First-principles data

Q: What does HSE give for Yb2HfH8 [Imm2, #44]?
A: The computed bandgap is 1.1 eV.